r2SCAN+rVV10 shifted to the HSE06 gap gives C29H32N4O4 in I-4 an optical absorption edge at 1 μm⁻¹ (direct transitions only) of 4.18 eV, a theoretical absorption onset energy minus bandgap of 0.02 eV, an optical absorption edge at 10 μm⁻¹ (direct transitions only) of 4.19 eV, an α at 589 nm (direct transitions only) of 0.00 per μm and a η_max of an ideal 0.5 μm thick solar cell (direct transitions only) of 0.0 %. r2SCAN+rVV10 shifted to the HSE06 gap predicts that calcium tin bromide (Ca3SnBr8) in R-3m has an optical absorption edge at 1 μm⁻¹ (direct transitions only) of 4.17 eV, a theoretical absorption onset energy minus bandgap of 0.32 eV, an optical absorption edge at 10 μm⁻¹ (direct transitions only) of 4.22 eV, an α at 589 nm (direct transitions only) of 0.00 per μm and a η_max of an ideal 0.5 μm thick solar cell (direct transitions only) of 0.0 %. r2SCAN+rVV10 shifted to the HSE06 gap gives C12H8IN3 in P-1 an optical absorption edge at 1 μm⁻¹ (direct transitions only) of 3.84 eV, a theoretical absorption onset energy minus bandgap of 0.08 eV, an optical absorption edge at 10 μm⁻¹ (direct transitions only) of 4.11 eV, an α at 589 nm (direct transitions only) of 0.00 per μm and a η_max of an ideal 0.5 μm thick solar cell (direct transitions only) of 0.2 %. r2SCAN shifted to the HSE06 gap gives TlAgTeF6 in P3 an optical absorption edge at 1 μm⁻¹ (direct transitions only) of 5.01 eV, a theoretical absorption onset energy minus bandgap of 0.32 eV, an optical absorption edge at 10 μm⁻¹ (direct transitions only) of 5.56 eV, an α at 589 nm (direct transitions only) of 0.00 per μm and a η_max of an ideal 0.5 μm thick solar cell (direct transitions only) of 0.0 %. r2SCAN+U shifted to the HSE06 gap predicts that weberite-type Ag2MgCrF7 has an optical absorption edge at 1 μm⁻¹ (direct transitions only) of 4.85 eV, a theoretical absorption onset energy minus bandgap of 0.90 eV, an optical absorption edge at 10 μm⁻¹ (direct transitions only) of 5.90 eV, an α at 589 nm (direct transitions only) of 0.00 per μm and a η_max of an ideal 0.5 μm thick solar cell (direct transitions only) of 0.0 %. r2SCAN+rVV10 shifted to the HSE06 gap predicts that C8H6ClNO2 in P212121 has an optical absorption edge at 1 μm⁻¹ (direct transitions only) of 4.25 eV, a theoretical absorption onset energy minus bandgap of 0.01 eV, an optical absorption edge at 10 μm⁻¹ (direct transitions only) of 4.25 eV, an α at 589 nm (direct transitions only) of 0.00 per μm and a η_max of an ideal 0.5 μm thick solar cell (direct transitions only) of 0.0 %. r2SCAN shifted to the HSE06 gap gives KGdBeS3 in Cmcm an optical absorption edge at 1 μm⁻¹ (direct transitions only) of 3.68 eV, a theoretical absorption onset energy minus bandgap of 0.13 eV, an optical absorption edge at 10 μm⁻¹ (direct transitions only) of 3.97 eV, an α at 589 nm (direct transitions only) of 0.00 per μm and a η_max of an ideal 0.5 μm thick solar cell (direct transitions only) of 0.6 %. r2SCAN+U shifted to the HSE06 gap predicts that sodium iron oxide (Na3Fe5O9) in C2/c has an optical absorption edge at 1 μm⁻¹ (direct transitions only) of 3.73 eV, a theoretical absorption onset energy minus bandgap of 0.08 eV, an optical absorption edge at 10 μm⁻¹ (direct transitions only) of 4.23 eV, an α at 589 nm (direct transitions only) of 0.00 per μm and a η_max of an ideal 0.5 μm thick solar cell (direct transitions only) of 0.5 %.